DFT results

1. the reaction PF3* → PF2* + F* on Si-terminated tetragonal MoSi2(112): harmonic transition-state theory on r2SCAN+rVV10//rev-vdW-DF2 (remark: the same calculation in rev-vdW-DF2 missed its lab check on barriers) log10(k1/s⁻¹), forward step, T = 200 °C 11.7, log10(k1/s⁻¹), forward step, T = 300 °C 11.9, log10(k1/s⁻¹), forward step, T = 400 °C 12.0, log10 kb (s⁻¹ per site, unit coverages) at 300 °C 0.1, log10 of the reaction probability per incident gas molecule at 300 °C -0.6
2. surface reaction Ir(CH2CHCH2)(CH2CHCH)(a) → Ir(CH2CHCH2)(a) + CH2CHCH(a) over Si-terminated IrSi(011) (axes b < a < c): harmonic transition-state theory on r2SCAN+rVV10//rev-vdW-DF2 (remark: the same calculation in rev-vdW-DF2 missed its lab check on barriers; the barrier may be too low, as DFT didn't follow the whole path) log10(k1/s⁻¹), forward step, T = 200 °C 10.6, log10(k1/s⁻¹), forward step, T = 300 °C 11.1, log10(k1/s⁻¹), forward step, T = 400 °C 11.6, log10 kb (s⁻¹ per site, unit coverages) at 300 °C 6.8
3. monoclinic hafnia, Li interstitial defect adjacent to Al replacing Hf, most stable configuration of each charge state: DD-r2SCAN (remark: not checked against measurements) algebraically smallest eigenvalue of Pij, the elastic dipole tensor, in the 0 charge state (positive if the crystal expands) -14.2 eV, intermediate eigenvalue of the elastic dipole tensor in charge state 0 (positive for lattice expansion) -1.6 eV, largest principal value of the elastic dipole tensor in charge state 0 (positive for lattice expansion) 0.5 eV
4. an isolated pair of neutral N and Sc atoms, lowest electronic state found, head-on collision, by centre-of-mass energy: scalar-relativistic PBE0 (remark: not checked against measurements) distance of closest approach at 3000 eV 0.2089 Å